- CdI2-type NiO2, uniaxially strained by +0.8% along [1-100]: PBEsol0 calculated band gap 3.40 eV
- CoPdSi4 (R-3m, no. 166): SCAN+rVV10 calculated band gap 0.00 eV